We ran revPBE+D3(BJ) on a (11-20)-oriented KHgSb surface (P6<sub>3</sub>/mmc) (t<sub>film</sub> = 4.8 Å) and found that its electron affinity is 2.39 eV.

When a (100)-oriented monoclinic AlNbO<sub>4</sub> surface (t<sub>film</sub> = 5.8 Å) is calculated with HSE06, the electron affinity is 3.47 eV.

When a (010)-oriented TiSiO<sub>4</sub> surface (Cmmm) (t<sub>film</sub> = 15.7 Å) is calculated with PBEsol+U, the electron affinity is 6.14 eV.

When the (11-20) surface of Ga2AlAs3 (P3m1) (6.1 Å film) is calculated with PBE, the electron affinity is 4.79 eV.

When a 2D sheet of MoSSe is calculated with PBEsol (remark: doubtful), the electron affinity is 4.32 eV.

We ran LDA on the (11-20) surface of NaNCO (R3m) (6.9 Å film) and found that its electron affinity is 1.91 eV.

We ran PBEsol on a (100)-oriented orthorhombic MgSiN<sub>2</sub> surface (Pna2<sub>1</sub>) (t<sub>film</sub> = 10.6 Å) and found that its electron affinity is 2.61 eV.

When a (001)-oriented HfOS surface (P2<sub>1</sub>3) (t<sub>film</sub> = 5.6 Å) is calculated with PBE, the electron affinity is 3.05 eV.

We ran HSE06@PBE on a 2D sheet of beta-GaSe (layer number N = 1) and found that its electron affinity is 3.43 eV. Experiment gives GaSe (phase not stated) an electron affinity of 3.35 eV.

We ran vdW-DF-C09 on a (001)-oriented B1 PbS surface (t<sub>film</sub> = 5.9 Å) and found that its electron affinity is 2.87 eV. In experiments on PbS (Fm-3m), the electron affinity is 4.6 eV (300 K).

We ran PBEsol on a (10-10)-oriented hexagonal CdTe surface (t<sub>film</sub> = 11.9 Å) and found that its electron affinity is 4.05 eV. As measured, CdTe (zinc blende, F-43m) has an electron affinity of 4.28 eV (300 K).

We ran HSE06@PBE on a 2D sheet of 1T-HfSe<sub>2</sub> (4-layer-thick film) and found that its electron affinity is 4.67 eV.

When a 2D sheet of SbVC<sub>2</sub> (R3m) (3-layer-thick film) is calculated with LDA (remark: doubtful), the electron affinity is 5.83 eV.

We ran PBE on the (11-20) surface of hexagonal diamond Si (P63/mmc) (11.5 Å film, hydrogen-capped) and found that its electron affinity is 3.49 eV.

When a (11-20)-oriented Cd<sub>2</sub>HgSeTe<sub>2</sub> surface (P3m1) (t<sub>film</sub> = 9.0 Å) is calculated with PBEsol, the electron affinity is 4.21 eV.

When a 2D sheet of PdPtTe<sub>2</sub>S<sub>2</sub> is calculated with r2SCAN, the electron affinity is 3.85 eV.